Calculated properties

antiperovskite Li3SeH, biaxially strained by +0.5% in the (111) plane / SG4 / mean atomic volume: 11.9 Å³/atom
LaCoGe2 in Cmcm, orthorhombic / DFT (PBEsol) / E_form: -0.74 eV/atom
In2AlP2As in Cm, monoclinic / DFT (PBEsol) / calculated smallest direct gap: 0.872 eV
Hf2ZrCr3N6 in P-62m / hybrid DFT (HSE06) (remark: doubtful: the average over energy may be far from the value at the Fermi level itself, and can even change the other way) / density of states N(E) averaged over approximately EF ± 0.4 eV: 0.293 states/eV per atom
TiNi2Si3 in R3m, at 3 GPa / PET-OMAD-S (machine-learned potential) / mean atomic volume: 13.3 Å³/atom
Cs2InBr5 in P4/mmm, tetragonal, in the Cs2InCl5 lattice / DFT (r2SCAN) / electron effective mass: 0.43 m₀
NpN in Fm-3m, cubic / OFR2 / net spin moment: 1.39 μ_B/atom [lab value: saturation moment per atom = 0.7 μB (NaCl type, extrapolated to 0 K)]
C8O4Se2 in Pnnm, orthorhombic / r2SCAN+D3(BJ) / E_form: -0.05 eV/atom
C4H4Br2 in P-1, triclinic / r2SCAN+D3(BJ) / calculated bandgap energy: 2.80 eV
Cs2SiF6 in Fm-3m, cubic / GW (G₀W₀@PBEsol) / calculated smallest direct gap: 10.75 eV
YMnFeGe2 in I-4m2, tetragonal, (001) biaxial strain, ε∥ = +1.5%, ε⊥ = 0 / hybrid DFT (HSE06) / density of states N(E) averaged over approximately EF ± 0.2 eV: 0.396 states/eV per atom / spin polarization near EF: -28.27 % / largest local spin magnetic moment μ_spin: 3.630 μB
ordered InP0.4Sb0.6 in Imm2, orthorhombic / PET-OMAD-S (machine-learned potential) / wavenumber of the lowest-lying optical phonon at the Brillouin zone centre (negative if imaginary): 35.13 cm⁻¹